Simulation summary

At the r2SCAN+U level, Mg1 Mn1 O6 Si2 (space group #15) shows an RMS atomic displacement (Mg, a axis, 298 K) of 0.099 Å, an rms displacement of Mg along the b axis at 298 K of 0.095 Å, a root-mean-square displacement of magnesium along the c axis at 298 K of 0.076 Å, an RMS atomic displacement (Mn, a axis, 298 K) of 0.082 Å, an rms displacement of Mn along the b axis at 298 K of 0.081 Å and a root-mean-square displacement of manganese along the c axis at 298 K of 0.070 Å.